According to LAK on r2SCAN geometries, a Ga atom (neighbours O at 1.84, 1.85, 1.86 and 1.88 Å; nearest metal Ga at 3.10 Å; 4.0 Å from the defect) at an O vacancy (charge +1; the missing O was bonded to 3 Ga; nearest metals Ga at 1.7 Å, Ga at 1.9 Å, Ga at 2.0 Å, Ga at 3.1 Å and Ga at 3.4 Å) in glassy Ga₂O₃ (remark: not checked against measurements; a learned potential made the glass; the isotropic part lacks core polarization; this form is never the stable one in HSE06) has a ⁶⁹Ga isotropic HFC constant of 115 MHz, a smallest-magnitude principal component of the ⁶⁹Ga HFC tensor of 112 MHz, an intermediate-magnitude principal component of the gallium-69 hyperfine interaction of 112 MHz and a principal value of A(⁶⁹Ga) with the largest magnitude of 122 MHz.